DFT results

Within GGA-PBE, ordered Zr1.5Ti0.5O3Te (space group Pm, monoclinic) ((010) plane strained biaxially by +0.8%) is found to have a computed band gap of 0.0 eV.